Ru(10$\bar{1}$5) bearing an acac adlayer (1.69 nm² cell, acac: acetylacetonate) was studied in RPBE//rev-vdW-DF2 (remark: not checked against measurements), where its integral formation energy per adsorbate at 0.6 nm⁻² coverage, vs. CH$_{4}$(g), H$_{2}$O(g) and H$_{2}$(g) equals 5.13 eV, its integral formation energy per adsorbate at 1.2 nm⁻² coverage, vs. CH$_{4}$(g), H$_{2}$O(g) and H$_{2}$(g) equals 5.40 eV, its integral formation energy per adsorbate at 1.8 nm⁻² coverage, vs. CH$_{4}$(g), H$_{2}$O(g) and H$_{2}$(g) equals 5.55 eV, its integral formation energy per adsorbate at 2.4 nm⁻² coverage, vs. CH$_{4}$(g), H$_{2}$O(g) and H$_{2}$(g) equals 5.68 eV, its integral formation energy per adsorbate at 3.0 nm⁻² coverage, vs. CH$_{4}$(g), H$_{2}$O(g) and H$_{2}$(g) equals 6.17 eV and its integral formation energy per adsorbate at 4.1 nm⁻² coverage, vs. CH$_{4}$(g), H$_{2}$O(g) and H$_{2}$(g) equals 6.72 eV.
Within HSE06 on r2SCAN geometries, an O atom (bonded to 2 Ga and 1 Zn; 2.37 Å from the defect) at interstitial H (charge -1; as a hydroxyl; nearest metals In at 2.6 Å, Zn at 2.6 Å, Ga at 3.0 Å, Ga at 3.0 Å and Ga at 3.1 Å) in low-density amorphous InGaZnO$_{4}$ (5.24 g/cm³) (remark: such values missed their lab check; a learned potential made the glass; metals trap two of the electrons, and in HSE06 such forms are almost never as stable as charge +1) is found to have a nuclear quadrupole coupling constant C_Q of ¹⁷O of -3.37 MHz.
The reaction O-H* + RuO4 → O-RuO3(OH)* at a full inhibitor layer of butanoic acid (bound by nPrCOOH + OH* → C4H7O2* + H2O; 3.4 per nm²) on amorphous SiO$_{2}$ film surface with an areal OH density of 4.1/nm² (cell footprint 1.45 nm²) was studied in r2SCAN+rVV10 (remark: an unconfirmed saddle; one patch of a glass that a learned potential made; the slab has a lower form), where its shorter active H-O distance in the transition state equals 1.10 Å, its max of the two reacting H-O distances at the TS equals 1.35 Å and its reacting Ru···O separation at the transition state equals 2.32 Å.
SiHF* → SiH* + F* on C49 TiSi$_{2}$(021) (Si-terminated, a < c < b setting) was studied in harmonic transition-state theory on r2SCAN+rVV10//rev-vdW-DF2 (remark: the same calculation in rev-vdW-DF2 missed its lab check on barriers), where its log10 k$_{f}$(200 °C) in s⁻¹ equals 5.2, its log10 k$_{f}$(300 °C) in s⁻¹ equals 6.5, its log10 k$_{f}$(400 °C) in s⁻¹ equals 7.5 and its log10 k$_{b}$ (s⁻¹ per site, unit coverages) at 300 °C equals 4.0.